When θ-alumina (-2% isotropic strain within the (001) plane) is calculated with DFT (LDA), the E_strained − E_unstrained is 9.035 meV atom⁻¹ and the ⟨σ_∥⟩ (tension positive) is -7.285 GPa. When hexagonal delafossite CuScO2 (under +1.12% shear between [0001] and [11-20]) is calculated with rigid-ion Morse (force field), the E_strained − E_unstrained is -0.046 meV atom⁻¹ and the τ is -0.103 GPa. We ran DFT (LDA) on Bi2Se2IBr (#6) (+1.6% axial strain in the [001] direction) and found that its E_strained − E_unstrained is 0.780 meV atom⁻¹ and its tension-positive uniaxial stress is 0.512 GPa. We ran DFT-PBEsol on InZn2AgSe4 (#121) ((001) in-plane biaxial strain of -4.5%, no out-of-plane cell relaxation) and found that its E_strained − E_unstrained is 43.83 meV atom⁻¹ and its ⟨σ_∥⟩ (tension positive) is -6.991 GPa. We ran PET-MAD-S 1.6+D3(BJ) (machine-learned potential) on HgCd2Mg2SeTe4 (#8) (-3% isotropic strain within the (010) plane) and found that its E_strained − E_unstrained is 11.23 meV atom⁻¹ and its ⟨σ_∥⟩ (tension positive) is -1.851 GPa. When KAuO2 (potassium aurate) (#63) (-0.75% isotropic strain within the (001) plane) is calculated with PET-OMAD-S (machine-learned potential), the E_strained − E_unstrained is 0.411 meV atom⁻¹ and the ⟨σ_∥⟩ (tension positive) is -0.477 GPa. We ran SevenNet-0 (machine-learned potential) on RuPbTeO6 (#149) (-2% isotropic strain within the (0001) plane) and found that its E_strained − E_unstrained is 5.728 meV atom⁻¹ and its ⟨σ_∥⟩ (tension positive) is -3.096 GPa. We ran DFT-PBEsol on NaGeSb (#186) (-1% isotropic strain within the (0001) plane) and found that its E_strained − E_unstrained is 0.650 meV atom⁻¹ and its ⟨σ_∥⟩ (tension positive) is -0.395 GPa. We ran DFT-r2SCAN on SnAgCsCl6 (#149) (under +4.5% shear between [11-20] and [1-100]) and found that its E_strained − E_unstrained is 0.896 meV atom⁻¹ and its τ is 0.185 GPa. We ran DFT-r2SCAN on wurtzite MgTe (P63mc) (+1.5% shear strain between [11-20] and [1-100]) and found that its E_strained − E_unstrained is 0.307 meV atom⁻¹ and its τ is 0.193 GPa. When Cd4Zn2SeTe5 (#156) (+1.5% isotropic strain within the (0001) plane) is calculated with Stillinger-Weber (force field), the E_strained − E_unstrained is 4.028 meV atom⁻¹ and the ⟨σ_∥⟩ (tension positive) is 1.373 GPa. We ran DFT-r2SCAN on wurtzite zinc telluride (-0.75% isotropic strain within the (10-10) plane) and found that its E_strained − E_unstrained is 0.978 meV atom⁻¹ and its ⟨σ_∥⟩ (tension positive) is -0.736 GPa. We ran DFT-r2SCAN on NbTaAu2Ag4S8 (#115) (-2% isotropic strain within the (001) plane) and found that its E_strained − E_unstrained is 4.307 meV atom⁻¹ and its ⟨σ_∥⟩ (tension positive) is -1.322 GPa. We ran DFT-r2SCAN on Al3NPAs (P3m1) (+0.5% biaxial strain in the (11-20) plane) and found that its E_strained − E_unstrained is 0.400 meV atom⁻¹ and its ⟨σ_∥⟩ (tension positive) is 0.859 GPa. We ran DFT-r2SCAN on Zn2STe (#115) (-1.6% axial strain in the [001] direction) and found that its E_strained − E_unstrained is 0.881 meV atom⁻¹ and its tension-positive uniaxial stress is -0.729 GPa. We ran PET-MAD-S 1.6 (machine-learned potential) on SnGe12Si3 (#156) (+3% isotropic strain within the (0001) plane) and found that its E_strained − E_unstrained is 17.88 meV atom⁻¹ and its ⟨σ_∥⟩ (tension positive) is 3.955 GPa. We ran DFT-r2SCAN on BaAl2SiSe6 (P1) (+2.4% biaxial strain in the (010) plane, other dimensions held) and found that its E_strained − E_unstrained is 6.122 meV atom⁻¹ and its ⟨σ_∥⟩ (tension positive) is 1.410 GPa. We ran DFT-r2SCAN on SnCdK2S4 (#121) (+0.5% isotropic strain within the (110) plane) and found that its E_strained − E_unstrained is 0.261 meV atom⁻¹ and its ⟨σ_∥⟩ (tension positive) is 0.323 GPa. We ran PET-OMat-S (machine-learned potential) on GaIn3SeS3 (#6) (-1% isotropic strain within the (001) plane) and found that its E_strained − E_unstrained is 0.555 meV atom⁻¹ and its ⟨σ_∥⟩ (tension positive) is -0.345 GPa. We ran WC on Bi2LaO4Br (#123) (+1.6% axial strain in the [100] direction) and found that its E_strained − E_unstrained is 1.661 meV atom⁻¹ and its tension-positive uniaxial stress is 1.871 GPa. We ran SevenNet-0 (machine-learned potential) on NbAsP (#12) (under +3.6% shear between [001] and [010]) and found that its E_strained − E_unstrained is 2.963 meV atom⁻¹ and its τ is 1.527 GPa. When BaTa2O6 (barium metatantalate) (#162) (-3% isotropic strain within the (11-20) plane) is calculated with DFT-PBEsol, the E_strained − E_unstrained is 11.22 meV atom⁻¹ and the ⟨σ_∥⟩ (tension positive) is -3.906 GPa. When Au (gold) (-0.75% axial strain in the [111] direction) is calculated with PET-OMat-S (machine-learned potential), the E_strained − E_unstrained is 0.039 meV atom⁻¹ and the tension-positive uniaxial stress is -0.086 GPa. When GaBP2 (#156) ([1-100] axis strained by +2%, remaining dimensions unchanged) is calculated with MS-PBEl (remark: doubtful: the cells may differ in a second way, such as a distortion that only some of them made, so their differences needn't come from the stated change), the E_strained − E_unstrained is 3.520 meV atom⁻¹ and the tension-positive uniaxial stress is 3.908 GPa. When 8H-SiC (P63mc) (-1.5% uniaxial strain along [1-100]) is calculated with r²SCAN+D3(BJ)-ATM, the E_strained − E_unstrained is 3.653 meV atom⁻¹ and the tension-positive uniaxial stress is -7.626 GPa. When monoclinic CaGe2O5 (+1% isotropic strain within the (001) plane) is calculated with DFT-PBEsol, the E_strained − E_unstrained is 1.730 meV atom⁻¹ and the ⟨σ_∥⟩ (tension positive) is 2.388 GPa. We ran DFT-PBEsol on scheelite-type yttrium orthovanadate (#88) (-3% isotropic strain within the (100) plane) and found that its E_strained − E_unstrained is 14.52 meV atom⁻¹ and its ⟨σ_∥⟩ (tension positive) is -6.661 GPa. We ran TM on zinc blende aluminum nitride (-3% axial strain in the [110] direction) and found that its E_strained − E_unstrained is 10.05 meV atom⁻¹ and its tension-positive uniaxial stress is -10.42 GPa. When PtS2Cl2 (#12) (+2.4% axial strain in the [010] direction) is calculated with rev-vdW-DF2, the E_strained − E_unstrained is 3.510 meV atom⁻¹ and the tension-positive uniaxial stress is 2.350 GPa. We ran SevenNet-l3i5 (machine-learned potential) on Al3MgBa (#119) (-1% axial strain in the [100] direction) and found that its E_strained − E_unstrained is 0.355 meV atom⁻¹ and its tension-positive uniaxial stress is -0.452 GPa. We ran rev-vdW-DF2 on epsilon-indium monoselenide (-2% axial strain in the [0001] direction) and found that its E_strained − E_unstrained is 1.134 meV atom⁻¹ and its tension-positive uniaxial stress is -0.573 GPa. When GaS (gallium(II) sulfide) (#166) (-3% axial strain in the [11-20] direction) is calculated with r²SCAN+D3(BJ), the E_strained − E_unstrained is 7.354 meV atom⁻¹ and the tension-positive uniaxial stress is -3.664 GPa.